Relaxed structures from a DFT study of P on Si's site near the interface of SiO2 on Si(001) (model 3)

They can include metastable forms and reference structures, such as a clean host or a free molecule. Learned potentials proposed many of the starting structures, and made any amorphous part.

A periodic cell (H6O69PSi132, charge +1), relaxed in r2SCAN:
208
Lattice="10.8886 0 0 0 10.8886 0 0.5359 0.1607 30.0152" pbc="T T T"
O 8.237 2.657 0.179
Si 4.217 9.15 0.325
Si 1.764 7.089 0.505
Si 4.412 4.042 0.633
Si 1.168 1.465 0.725
Si 7.531 7.361 0.718
Si 9.216 9.091 0.713
Si 7.218 1.505 0.793
Si 9.333 3.767 0.78
O 3.639 10.562 0.815
Si 2.844 5.399 1.809
Si 8.326 5.52 1.949
Si 0.193 8.22 1.899
Si 5.675 8.162 1.901
Si 2.724 0.34 2.041
Si 5.683 2.758 2.084
Si 8.342 10.823 2.078
Si 10.807 2.699 2.199
Si 4.224 6.776 3.217
Si 1.462 4.124 3.298
Si 9.76 6.815 3.318
Si 1.489 9.624 3.299
Si 4.22 1.482 3.423
Si 6.994 4.179 3.397
Si 6.846 9.594 3.381
Si 9.6 1.279 3.537
Si 2.873 8.193 4.598
Si 8.299 8.183 4.65
Si 2.824 2.821 4.733
Si 0.165 5.472 4.728
Si 5.561 5.498 4.704
Si 5.531 0.057 4.766
Si 8.279 2.755 4.779
Si 0.156 10.87 4.797
Si 1.53 6.857 6.044
Si 1.496 1.401 6.095
Si 6.904 1.412 6.123
Si 9.688 4.1 6.093
Si 4.202 4.158 6.091
Si 6.947 6.845 6.059
Si 4.182 9.531 6.06
Si 9.634 9.519 6.091
Si 8.299 5.461 7.421
Si 0.132 8.17 7.424
Si 5.571 8.201 7.428
Si 2.839 10.904 7.434
Si 8.289 10.918 7.447
Si 0.135 2.739 7.47
Si 5.547 2.776 7.455
Si 2.858 5.511 7.457
Si 4.192 1.394 8.786
Si 9.648 1.381 8.833
Si 1.506 4.109 8.804
Si 6.941 4.116 8.809
Si 9.67 6.804 8.786
Si 4.226 6.852 8.83
Si 1.47 9.546 8.797
Si 6.914 9.568 8.804
Si 8.287 8.168 10.116
Si 5.543 0.06 10.152
Si 2.864 2.747 10.171
Si 8.281 2.749 10.193
Si 11.021 5.442 10.157
Si 5.592 5.472 10.178
Si 2.838 8.211 10.178
Si 11.013 10.894 10.18
Si 1.51 1.372 11.522
Si 6.87 1.412 11.549
Si 4.241 4.101 11.541
Si 9.672 4.103 11.549
Si 1.498 6.788 11.517
Si 6.961 6.83 11.535
Si 9.619 9.509 11.494
Si 4.187 9.608 11.53
Si 10.952 8.099 12.832
Si 5.576 8.235 12.819
Si 8.206 10.854 12.812
Si 11.05 2.72 12.869
Si 2.901 5.461 12.895
Si 8.316 5.466 12.926
Si 5.554 2.783 12.994
Si 2.844 10.942 12.956
Si 9.589 1.319 14.077
Si 1.423 9.446 14.13
Si 1.558 4.063 14.237
Si 4.278 6.899 14.207
Si 6.964 4.166 14.349
Si 9.659 6.802 14.338
Si 6.882 9.535 14.266
Si 4.195 1.42 14.396
Si 10.874 10.755 15.397
Si 8.368 2.68 15.543
Si 2.806 8.181 15.518
Si 11.093 5.393 15.599
Si 5.757 5.761 15.658
Si 8.258 8.203 15.654
Si 5.572 10.907 15.691
Si 3.035 2.978 15.779
O 1.056 0.894 16.1
Si 10.1 3.65 16.796
Si 7.256 1.157 16.943
Si 4.21 4.635 16.882
Si 1.784 6.569 16.891
Si 3.989 9.628 16.898
Si 9.397 9.764 16.928
Si 0.806 2.005 17.254
O 2.321 2.609 17.269
Si 6.907 7.131 17.262
O 3.009 5.621 17.435
O 8.339 10.915 17.455
H 3.08 10.558 17.625
O 6.74 2.002 18.244
O 5.004 4.019 18.165
H 9.694 4.032 18.161
O 1.066 7.221 18.199
O 9.979 9.002 18.264
Si 5.361 8.521 18.39
O 11.168 1.191 18.554
Si 6.298 3.411 18.906
O 7.544 4.459 18.936
O 9.554 6.435 18.956
Si 10.612 7.673 18.961
Si 7.977 6.025 19.141
O 5.962 9.805 19.249
O 4.77 7.487 19.538
Si 10.907 1.19 20.145
O 5.831 3.125 20.413
O 9.323 1.121 20.541
O 11.052 8.087 20.464
O 0.658 2.556 20.689
O 7.72 6.332 20.737
Si 5.642 10.365 20.739
O 4.684 0.772 20.805
O 0.705 10.733 20.751
O 3.25 2.917 21.071
Si 4.556 7.629 21.142
Si 4.726 2.324 21.267
O 1.566 4.919 21.407
Si 10.957 9.394 21.41
O 7.042 10.802 21.391
O 3.035 7.209 21.492
Si 1.764 3.301 21.587
O 4.898 9.166 21.551
Si 8.594 0.18 21.651
O 9.379 9.656 21.692
O 5.512 6.649 22.001
Si 7.02 6.108 22.184
Si 2.324 6.018 22.317
O 7.027 4.551 22.666
O 5.245 2.511 22.799
O 0.832 9.124 22.805
O 8.703 0.877 23.1
O 1.475 2.796 23.095
O 3.461 5.157 23.098
O 7.708 6.983 23.376
O 1.362 6.641 23.455
Si 6.243 3.491 23.619
H 1.961 3.185 23.827
Si 0.698 8.019 23.97
O 10.045 7.726 24.275
Si 8.094 1.18 24.547
O 7.235 2.55 24.49
Si 3.937 5.079 24.623
O 5.377 4.364 24.685
Si 8.603 7.205 24.702
O 7.165 10.813 25.072
O 4.026 6.568 25.242
O 1.385 8.556 25.32
O 2.815 4.165 25.362
O 9.357 1.381 25.535
O 8.723 5.79 25.499
O 8.001 8.354 25.71
O 5.477 8.748 25.826
H 2.933 10.489 25.854
Si 6.901 9.501 25.977
O 0.834 2.613 26.137
Si 4.551 7.536 26.417
Si 2.204 9.365 26.448
Si 10.22 2.195 26.618
Si 2.107 3.473 26.631
O 9.432 3.578 26.937
Si 9.029 5.15 26.951
O 3.287 8.302 27.091
O 3.195 2.487 27.327
O 5.502 3.821 27.475
O 5.373 6.575 27.452
O 10.27 5.99 27.609
O 1.2 9.953 27.582
O 6.915 10.096 27.556
O 1.692 4.638 27.664
O 7.675 5.292 27.827
O 10.412 1.179 27.872
O 5.246 1.08 27.952
Si 4.601 2.616 28.094
Si 6.087 5.243 28.066
Si 0.612 5.467 28.535
Si 11.11 10.778 28.573
P 6.072 10.817 28.668
O 1.429 6.676 29.243
O 9.987 9.76 29.164
H 7.727 7.282 29.31
O 7.106 0.728 29.53
O 10.836 4.448 29.591
O 4.416 2.986 29.651
O 5.786 5.233 29.665
H 2.195 2.599 29.755
O 1.033 0.393 29.876
O 3.524 8.285 29.99

A periodic cell (H6O69PSi132, charge +1), relaxed in r2SCAN:
208
Lattice="10.8886 0 0 0 10.8886 0 0.5359 0.1607 30.0152" pbc="T T T"
O 8.242 2.641 0.179
Si 3.665 9.571 0.366
Si 1.652 7.127 0.53
Si 4.412 4.089 0.603
Si 1.23 1.329 0.684
Si 9.16 9.056 0.704
Si 7.149 1.55 0.76
Si 9.38 3.707 0.778
Si 7.564 7.272 0.776
O 5.099 9.022 0.836
Si 2.843 5.445 1.784
Si 0.098 8.185 1.944
Si 2.75 0.104 1.962
Si 8.367 5.437 1.979
Si 5.795 8.108 2.033
Si 8.26 10.8 2.023
Si 10.895 2.627 2.145
Si 5.649 2.778 2.076
Si 4.241 6.765 3.233
Si 4.223 1.368 3.325
Si 1.495 4.099 3.266
Si 1.446 9.554 3.323
Si 6.984 4.151 3.412
Si 9.743 6.761 3.37
Si 9.592 1.247 3.461
Si 6.918 9.547 3.479
Si 2.865 8.156 4.614
Si 2.848 2.742 4.667
Si 0.191 5.419 4.729
Si 5.561 5.472 4.719
Si 8.34 8.139 4.726
Si 5.542 0.028 4.765
Si 8.29 2.715 4.753
Si 0.124 10.842 4.779
Si 1.488 1.374 6.062
Si 6.915 1.386 6.116
Si 4.207 4.092 6.066
Si 9.689 4.063 6.083
Si 1.539 6.814 6.056
Si 6.939 6.815 6.086
Si 4.179 9.51 6.058
Si 9.662 9.491 6.129
Si 8.307 5.43 7.424
Si 2.87 5.456 7.446
Si 0.158 8.14 7.446
Si 5.564 8.181 7.437
Si 2.833 10.886 7.422
Si 0.141 2.71 7.459
Si 5.562 2.749 7.454
Si 8.29 10.89 7.454
Si 4.193 1.373 8.776
Si 9.654 1.358 8.831
Si 1.506 4.08 8.802
Si 6.947 4.093 8.814
Si 4.226 6.817 8.826
Si 9.673 6.781 8.79
Si 1.485 9.527 8.807
Si 6.911 9.547 8.811
Si 8.289 8.149 10.118
Si 2.87 2.728 10.169
Si 8.29 2.73 10.196
Si 11.027 5.423 10.158
Si 5.6 5.456 10.181
Si 2.849 8.187 10.182
Si 5.541 10.932 10.152
Si 11.018 10.876 10.182
Si 1.515 1.358 11.523
Si 6.871 1.399 11.547
Si 4.243 4.089 11.54
Si 1.498 6.776 11.52
Si 6.963 6.819 11.541
Si 9.619 9.495 11.495
Si 4.193 9.591 11.533
Si 9.675 4.091 11.553
Si 10.953 8.089 12.835
Si 5.583 8.229 12.829
Si 8.206 10.843 12.812
Si 11.056 2.712 12.871
Si 2.906 5.455 12.895
Si 8.322 5.459 12.931
Si 5.561 2.777 12.993
Si 2.849 10.93 12.957
Si 9.587 1.315 14.071
Si 1.422 9.44 14.132
Si 1.561 4.064 14.238
Si 4.279 6.896 14.213
Si 9.657 6.801 14.347
Si 6.884 9.536 14.276
Si 4.201 1.417 14.394
Si 6.966 4.166 14.354
Si 10.877 10.76 15.392
Si 8.374 2.68 15.54
Si 2.804 8.177 15.523
Si 11.097 5.397 15.604
Si 5.765 5.771 15.666
Si 8.262 8.21 15.667
Si 5.576 10.913 15.703
Si 3.049 2.986 15.769
O 1.061 0.913 16.073
Si 10.101 3.655 16.798
Si 4.217 4.644 16.883
Si 1.784 6.571 16.906
Si 3.98 9.637 16.897
Si 9.405 9.777 16.932
Si 7.263 1.17 16.953
Si 0.821 2.016 17.236
O 2.337 2.614 17.259
Si 6.9 7.152 17.281
O 3.011 5.622 17.443
O 8.344 10.924 17.464
H 3.064 10.568 17.614
O 5.015 4.031 18.165
H 9.684 4.035 18.16
O 1.066 7.22 18.218
O 6.766 2.031 18.254
O 9.991 9.018 18.267
Si 5.342 8.542 18.402
O 11.206 1.191 18.536
Si 6.31 3.437 18.915
O 7.546 4.497 18.974
O 9.55 6.461 18.989
Si 10.616 7.693 18.976
Si 7.97 6.067 19.172
O 5.938 9.838 19.249
O 4.748 7.524 19.565
Si 10.921 1.224 20.12
O 5.834 3.154 20.419
O 9.327 1.159 20.471
O 11.051 8.128 20.477
O 0.667 2.595 20.66
Si 5.628 10.41 20.736
O 4.664 0.813 20.809
O 7.703 6.406 20.764
O 0.707 10.776 20.76
O 3.251 2.97 21.096
Si 4.534 7.682 21.168
Si 4.724 2.364 21.274
O 1.557 4.971 21.382
Si 10.943 9.443 21.412
O 7.035 10.865 21.363
O 3.009 7.276 21.528
Si 8.59 0.248 21.598
Si 1.751 3.353 21.574
O 4.893 9.218 21.566
O 9.363 9.718 21.677
O 5.488 6.707 22.036
Si 7.008 6.196 22.217
Si 2.273 6.075 22.32
O 7.023 4.635 22.69
O 5.263 2.55 22.8
O 0.793 9.18 22.82
O 8.714 1.007 23.017
O 1.432 2.862 23.083
O 3.4 5.22 23.122
O 1.255 6.678 23.423
O 7.681 7.087 23.414
Si 6.242 3.553 23.616
H 1.916 3.253 23.816
Si 0.658 8.073 23.981
O 10.004 7.859 24.364
Si 8.106 1.254 24.472
O 7.256 2.632 24.487
Si 3.904 5.112 24.634
O 5.342 4.394 24.676
Si 8.55 7.335 24.759
O 7.136 10.88 24.907
O 4.014 6.587 25.277
O 1.435 8.569 25.295
O 2.785 4.184 25.369
O 9.366 1.387 25.481
O 8.675 5.907 25.536
O 7.919 8.5 25.757
O 5.409 8.825 25.782
Si 6.789 9.659 25.903
H 2.939 10.507 25.921
O 0.873 2.556 26.197
Si 4.554 7.58 26.424
Si 2.2 9.364 26.469
Si 10.217 2.182 26.595
Si 2.161 3.424 26.643
O 9.435 3.589 26.848
Si 9.067 5.174 26.925
O 3.276 8.299 27.12
O 3.346 2.441 27.225
O 5.59 3.912 27.421
O 5.461 6.653 27.423
O 6.594 10.536 27.368
O 10.377 5.944 27.521
O 1.139 9.931 27.557
O 1.782 4.54 27.745
O 10.334 1.144 27.845
O 7.759 5.323 27.874
Si 4.723 2.686 28.024
Si 6.162 5.327 28.064
P 5.836 0.576 28.375
Si 0.652 5.411 28.524
Si 11.034 10.737 28.548
O 4.668 10.622 28.985
O 9.926 9.705 29.141
O 1.406 6.64 29.249
O 6.909 0.978 29.423
H 7.637 7.257 29.396
O 10.802 4.411 29.541
O 4.456 3.035 29.575
O 5.806 5.276 29.648
H 2.317 2.41 29.694
O 0.951 0.339 29.857
O 3.214 8.488 30.004

A periodic cell (H6O69PSi132, charge -1), relaxed in r2SCAN:
208
Lattice="10.8886 0 0 0 10.8886 0 0.5359 0.1607 30.0152" pbc="T T T"
O 2.802 8.238 0.102
Si 9.225 3.731 0.642
Si 1.607 7.208 0.618
Si 3.948 9.312 0.631
Si 1.293 1.256 0.672
Si 4.307 4.51 0.738
Si 7.455 7.416 0.801
Si 9.031 9.233 0.813
Si 5.563 2.836 1.856
Si 8.301 5.497 1.917
Si 10.904 8.299 1.939
Si 2.827 0.031 1.953
Si 8.061 0.139 2.006
Si 10.784 2.575 2.017
Si 2.734 5.635 2.002
Si 5.571 8.216 1.97
Si 4.241 1.404 3.24
Si 1.392 4.062 3.218
Si 6.956 4.103 3.286
Si 9.712 6.774 3.321
Si 1.454 9.566 3.336
Si 9.569 1.199 3.432
Si 4.224 6.85 3.36
Si 6.886 9.581 3.378
Si 2.818 2.736 4.593
Si 8.263 8.132 4.649
Si 5.539 0.048 4.704
Si 8.285 2.713 4.679
Si 0.146 5.421 4.694
Si 5.566 5.426 4.675
Si 2.844 8.208 4.686
Si 0.133 10.861 4.767
Si 1.497 1.378 6.041
Si 4.177 4.081 6.011
Si 9.646 4.072 6.044
Si 1.503 6.806 6.038
Si 6.91 1.395 6.059
Si 6.928 6.791 6.05
Si 9.623 9.483 6.052
Si 4.176 9.575 6.062
Si 5.544 2.744 7.401
Si 11.013 2.72 7.409
Si 8.288 5.429 7.407
Si 2.855 5.451 7.407
Si 11.002 8.144 7.4
Si 5.556 8.182 7.39
Si 2.829 10.916 7.429
Si 8.278 10.891 7.399
Si 4.201 1.383 8.765
Si 9.646 1.353 8.78
Si 1.495 4.076 8.765
Si 6.928 4.082 8.774
Si 4.216 6.817 8.779
Si 9.66 6.78 8.764
Si 1.464 9.523 8.761
Si 6.912 9.541 8.767
Si 2.865 2.733 10.141
Si 11.024 5.421 10.124
Si 5.591 5.453 10.137
Si 2.835 8.182 10.134
Si 8.285 8.15 10.089
Si 5.549 10.924 10.123
Si 11.009 10.873 10.141
Si 8.281 2.719 10.151
Si 1.513 1.349 11.483
Si 6.881 1.387 11.519
Si 4.242 4.091 11.508
Si 9.671 4.08 11.507
Si 1.499 6.771 11.485
Si 6.96 6.809 11.5
Si 9.622 9.492 11.464
Si 4.188 9.58 11.488
Si 11.056 2.704 12.829
Si 10.962 8.088 12.804
Si 5.579 8.217 12.785
Si 8.221 10.839 12.79
Si 8.322 5.447 12.888
Si 2.908 5.454 12.863
Si 2.85 10.92 12.915
Si 5.564 2.77 12.954
Si 9.608 1.308 14.053
Si 1.435 9.434 14.107
Si 1.565 4.052 14.194
Si 4.286 6.887 14.182
Si 6.888 9.518 14.229
Si 6.973 4.153 14.317
Si 9.665 6.785 14.301
Si 4.205 1.402 14.351
Si 10.889 10.744 15.376
Si 8.381 2.671 15.513
Si 2.827 8.176 15.499
Si 11.107 5.385 15.562
Si 5.769 5.751 15.632
Si 8.259 8.183 15.617
Si 3.055 2.973 15.722
Si 5.585 10.897 15.654
O 1.064 0.847 16.137
Si 10.119 3.64 16.758
Si 4.228 4.618 16.848
Si 7.27 1.143 16.906
Si 1.804 6.555 16.855
Si 4.014 9.626 16.882
Si 9.401 9.744 16.88
Si 0.836 2.013 17.236
O 2.35 2.61 17.219
Si 6.913 7.127 17.236
O 3.022 5.599 17.404
O 8.353 10.901 17.421
H 3.106 10.558 17.607
O 5.008 3.989 18.137
H 9.729 4.016 18.129
O 6.747 1.977 18.214
O 1.09 7.209 18.165
O 9.997 8.988 18.214
Si 5.39 8.532 18.382
O 0.349 1.287 18.596
Si 6.314 3.392 18.868
O 7.562 4.439 18.857
O 9.577 6.418 18.893
Si 10.629 7.662 18.914
Si 8 6.003 19.084
O 6.02 9.803 19.242
O 4.778 7.513 19.53
Si 10.975 1.225 20.182
O 5.883 3.124 20.388
O 11.06 8.083 20.415
O 9.386 1.161 20.545
O 7.764 6.282 20.681
Si 5.71 10.375 20.734
O 0.746 10.724 20.715
O 4.74 0.774 20.789
O 0.74 2.547 20.814
O 3.331 2.919 21.105
Si 4.608 7.644 21.143
Si 4.805 2.318 21.278
Si 10.98 9.388 21.366
O 7.1 10.852 21.38
O 1.693 4.916 21.512
O 3.095 7.23 21.528
O 4.975 9.176 21.55
O 9.406 9.669 21.64
Si 8.655 0.213 21.653
Si 1.868 3.299 21.685
O 5.584 6.653 21.954
Si 7.079 6.082 22.143
Si 2.425 6.047 22.41
O 7.059 4.534 22.633
O 5.341 2.486 22.799
O 0.855 9.115 22.75
O 8.818 0.895 23.096
O 1.641 2.802 23.201
O 3.591 5.291 23.234
O 7.812 6.945 23.298
O 1.402 6.669 23.484
Si 6.315 3.485 23.634
H 2.087 3.248 23.931
Si 0.726 8.053 23.96
O 10.078 7.755 24.268
O 7.355 2.574 24.469
Si 8.241 1.221 24.563
O 5.459 4.334 24.713
Si 8.639 7.192 24.668
Si 4.06 5.138 24.773
O 7.341 10.854 25.082
O 1.439 8.646 25.256
O 2.865 4.226 25.401
O 4.228 6.596 25.445
O 9.53 1.482 25.5
O 8.773 5.79 25.479
O 7.96 8.318 25.612
O 5.465 8.965 25.66
H 2.791 10.686 25.892
Si 6.958 9.542 25.957
O 0.967 2.618 26.323
Si 2.152 9.485 26.439
Si 4.637 7.803 26.455
Si 10.298 2.253 26.695
Si 2.239 3.537 26.731
O 9.47 3.634 26.954
Si 9.037 5.208 26.975
O 3.296 8.486 27.05
O 3.476 2.682 27.389
O 5.123 4.71 27.445
O 1.03 9.924 27.517
O 7.022 9.988 27.511
O 10.291 6.043 27.613
O 5.618 7.221 27.625
O 1.744 4.736 27.682
O 7.662 5.436 27.811
O 10.372 1.2 27.929
Si 6.118 5.775 28.184
Si 4.662 3.379 28.266
Si 0.624 5.508 28.558
Si 11.012 10.736 28.591
O 6.051 2.651 28.654
P 6.891 10.092 29.113
O 9.889 9.749 29.207
O 7.376 0.714 29.286
O 1.387 6.705 29.323
O 5.257 10.171 29.322
H 7.807 7.29 29.376
O 10.835 4.432 29.542
O 3.95 3.849 29.64
H 2.444 2.273 29.671
O 8.547 3.073 29.847
O 5.856 5.611 29.79
O 1.032 0.248 29.855
Si 7.123 2.229 29.876

A periodic cell (H6O69PSi132, charge -1), relaxed in r2SCAN:
208
Lattice="10.8886 0 0 0 10.8886 0 0.5359 0.1607 30.0152" pbc="T T T"
O 2.858 8.203 0.111
O 8.314 2.665 0.205
Si 1.705 7.104 0.622
Si 1.315 1.295 0.729
Si 4.429 4.081 0.678
Si 3.945 9.289 0.72
Si 9.427 3.739 0.843
Si 7.49 7.367 0.798
Si 9.165 9.073 0.764
Si 7.275 1.562 0.861
Si 2.844 5.402 1.842
Si 2.849 0.042 1.979
Si 8.352 5.491 1.965
Si 0.116 8.197 1.963
Si 5.615 8.198 1.958
Si 5.691 2.759 2.096
Si 8.325 10.804 2.104
Si 0.044 2.592 2.169
Si 1.503 4.066 3.304
Si 4.236 6.756 3.263
Si 1.478 9.551 3.346
Si 4.244 1.372 3.354
Si 7.017 4.16 3.414
Si 9.742 6.773 3.37
Si 6.861 9.554 3.431
Si 9.634 1.252 3.526
Si 2.874 8.141 4.613
Si 2.865 2.733 4.672
Si 8.308 2.728 4.745
Si 0.185 5.41 4.715
Si 5.573 5.464 4.709
Si 8.309 8.148 4.656
Si 5.547 0.027 4.766
Si 0.16 10.831 4.798
Si 1.542 6.8 6.042
Si 1.518 1.366 6.072
Si 6.933 1.388 6.1
Si 4.221 4.087 6.057
Si 9.7 4.058 6.083
Si 6.956 6.819 6.063
Si 4.186 9.499 6.051
Si 9.645 9.474 6.089
Si 0.155 2.703 7.438
Si 5.572 2.743 7.425
Si 2.88 5.446 7.418
Si 8.317 5.428 7.395
Si 0.146 8.127 7.399
Si 5.577 8.174 7.407
Si 2.852 10.872 7.41
Si 8.304 10.884 7.416
Si 9.663 1.349 8.799
Si 4.211 1.364 8.753
Si 1.522 4.07 8.778
Si 6.96 4.085 8.78
Si 4.234 6.811 8.794
Si 9.681 6.774 8.763
Si 1.484 9.509 8.767
Si 6.927 9.54 8.779
Si 2.884 2.716 10.132
Si 5.609 5.444 10.138
Si 11.038 5.412 10.12
Si 8.301 8.142 10.078
Si 2.852 8.176 10.135
Si 5.557 10.923 10.118
Si 11.026 10.861 10.139
Si 8.3 2.721 10.153
Si 1.526 1.343 11.479
Si 6.886 1.391 11.513
Si 4.257 4.077 11.5
Si 9.686 4.077 11.51
Si 1.513 6.763 11.483
Si 6.974 6.808 11.496
Si 9.632 9.483 11.458
Si 4.197 9.581 11.486
Si 11.069 2.699 12.82
Si 2.921 5.44 12.85
Si 10.968 8.08 12.791
Si 5.589 8.216 12.774
Si 8.226 10.833 12.77
Si 5.569 2.765 12.949
Si 8.332 5.445 12.879
Si 2.859 10.917 12.909
Si 9.609 1.303 14.033
Si 1.435 9.431 14.093
Si 1.576 4.045 14.189
Si 4.29 6.886 14.167
Si 6.892 9.52 14.222
Si 6.978 4.152 14.305
Si 9.67 6.786 14.294
Si 4.205 1.405 14.35
Si 10.885 10.74 15.354
Si 8.383 2.666 15.491
Si 11.112 5.385 15.548
Si 2.82 8.168 15.482
Si 5.771 5.75 15.617
Si 8.265 8.186 15.611
Si 5.589 10.899 15.649
Si 3.051 2.968 15.729
O 1.059 0.858 16.104
Si 10.109 3.647 16.741
Si 4.225 4.625 16.835
Si 7.275 1.151 16.898
Si 1.798 6.555 16.852
Si 4.007 9.62 16.859
Si 9.402 9.751 16.873
Si 0.816 2.01 17.212
O 2.334 2.603 17.227
Si 6.913 7.127 17.231
O 3.022 5.607 17.405
O 8.353 10.905 17.423
H 3.103 10.546 17.599
O 5.019 4.011 18.128
H 9.704 4.028 18.108
O 6.77 2.002 18.21
O 1.079 7.2 18.172
O 9.995 8.998 18.218
Si 5.377 8.526 18.359
O 11.188 1.245 18.551
Si 6.318 3.41 18.862
O 7.559 4.465 18.923
O 9.563 6.439 18.949
Si 10.626 7.674 18.919
Si 7.983 6.036 19.118
O 5.984 9.81 19.227
O 4.779 7.511 19.53
Si 10.921 1.233 20.133
O 5.853 3.127 20.375
O 11.064 8.11 20.422
O 9.336 1.173 20.532
O 0.677 2.583 20.715
O 7.73 6.342 20.724
Si 5.655 10.391 20.703
O 0.703 10.761 20.727
O 4.679 0.788 20.761
O 3.272 2.951 21.049
Si 4.572 7.665 21.13
Si 4.743 2.338 21.229
O 1.603 4.952 21.41
Si 10.946 9.416 21.363
O 7.043 10.868 21.361
O 3.049 7.258 21.495
O 4.921 9.201 21.538
Si 8.6 0.217 21.623
Si 1.795 3.334 21.589
O 9.363 9.68 21.624
O 5.53 6.692 21.997
Si 7.033 6.135 22.175
Si 2.333 6.068 22.322
O 7.016 4.576 22.65
O 5.261 2.514 22.762
O 0.797 9.158 22.771
O 8.731 0.882 23.086
O 1.535 2.837 23.105
O 3.475 5.247 23.13
O 1.325 6.683 23.422
O 7.731 6.991 23.378
Si 6.239 3.505 23.595
H 1.989 3.262 23.839
Si 0.683 8.068 23.952
O 10.034 7.795 24.301
O 7.252 2.574 24.449
Si 8.12 1.212 24.53
O 5.358 4.348 24.664
Si 3.947 5.122 24.657
Si 8.599 7.24 24.723
O 7.181 10.851 25.046
O 4.105 6.585 25.316
O 1.426 8.608 25.262
O 2.782 4.227 25.352
O 9.375 1.434 25.518
O 8.743 5.837 25.528
O 7.961 8.391 25.709
O 5.447 8.85 25.859
H 2.909 10.543 25.92
Si 6.89 9.567 25.983
O 0.831 2.655 26.188
Si 4.559 7.615 26.48
Si 2.171 9.396 26.462
Si 2.106 3.533 26.648
Si 10.212 2.223 26.653
O 9.408 3.605 26.95
Si 9.043 5.19 26.991
O 3.244 8.328 27.098
O 3.24 2.562 27.291
O 5.449 4.048 27.437
O 5.428 6.747 27.542
O 1.091 9.933 27.534
O 6.934 10.222 27.537
O 10.298 6.005 27.633
O 1.721 4.699 27.678
O 5.433 1.331 27.792
O 10.372 1.172 27.875
O 7.689 5.363 27.85
Si 4.64 2.785 28.048
Si 6.107 5.388 28.136
P 6.173 0.205 28.57
Si 0.634 5.494 28.589
Si 11.052 10.753 28.589
O 9.934 9.75 29.192
O 1.431 6.7 29.297
O 5.161 10.21 29.293
H 7.691 7.293 29.384
O 7.183 0.868 29.489
O 4.479 3.054 29.614
O 10.876 4.433 29.6
O 5.816 5.291 29.721
O 1.038 0.336 29.846
H 2.368 2.416 29.76
